Simulation summary

Formula & System & Functional & Remark & Core-level Y 3d binding-energy shift (relative to the same site in the perfect crystal) [eV] & Core-level Y 3d binding-energy shift (relative to the mean over Y's sites in the perfect crystal) [eV] \\
\hline
bixbyite Y$_2$O$_3$ & V$_\text{O}$, charge +2, atom: Y with 5 O at 2.13 to 2.27 Å, 2.6 Å from the defect & PBEsol ΔSCF on r²SCAN geometries & such values missed their lab check, which had only other elements & 0.70 & 0.67 \\